Computed values

| formula | space group | system | theory | remark | result |
|---|---|---|---|---|---|
| bixbyite indium oxide | - | Mo-on-In substitution neighboring an Al-on-In substitution, charge +1, spin 1, on the In site with 6 O at a mean 2.18 Å and the In site with 6 O at a mean 2.19 Å, about C1 symmetry, nucleus: In with 6 O at 2.12 to 2.26 Å, 3.3 Å from the atom with the most spin | HSE06 | - | quadrupole coupling eQVzz/h of ¹¹⁵In 143 MHz; field-gradient asymmetry η 0.57; net spin on the atom (in its Voronoi cell) 0.009 electrons; net s spin on the atom (in its PAW sphere) 0.008 electrons; net p spin on the atom (in its PAW sphere) 0.002 electrons |
| rutile tin dioxide | P4<sub>2</sub>/mnm, tetragonal | N-on-O substitution neighboring an In-on-Sn substitution, charge +3, spin 1/2, about C1 symmetry, nucleus: In with 4 O at 1.97 to 2.23 Å and 1 N at 2.29 Å, part of the defect, 2.29 Å from the atom with the most spin | HSE06 | - | quadrupole coupling eQVzz/h of ¹¹⁵In 320 MHz; field-gradient asymmetry η 0.03; net spin on the atom (in its Voronoi cell) 0.019 electrons; net s spin on the atom (in its PAW sphere) 0.003 electrons; net p spin on the atom (in its PAW sphere) 0.012 electrons; net d spin on the atom (in its PAW sphere) 0.011 electrons |
| monoclinic gallium oxide | - | Ga vacancy defect neighboring an In-on-Ga substitution, charge -2, spin 1/2, on the Ga site with 4 O at a mean 1.84 Å and the Ga site with 6 O at a mean 2.00 Å, about Cs symmetry, nucleus: In with 6 O at 2.08 to 2.23 Å, part of the defect, 6.8 Å from the atom with the most spin | DD-PBE0 on HSE06 geometries | - | quadrupole coupling eQVzz/h of ¹¹⁵In 133 MHz; net spin on the atom (in its Voronoi cell) 0.000 electrons |
| IGZO | P2/m, monoclinic | W-on-In substitution, Ga and Zn ordered in rows, charge +1, spin 1, on the In site with 6 O at a mean 2.19 Å, about C2h symmetry, nucleus: In with 6 O at 2.14 to 2.24 Å, 3.33 Å from the atom with the most spin, mean of 4 alike | HSE06 | sensitive to the k-mesh | quadrupole coupling eQVzz/h of ¹¹⁵In 154 MHz; field-gradient asymmetry η 0.62; net spin on the atom (in its Voronoi cell) 0.018 electrons; net s spin on the atom (in its PAW sphere) 0.016 electrons; net p spin on the atom (in its PAW sphere) 0.005 electrons; net d spin on the atom (in its PAW sphere) 0.001 electrons |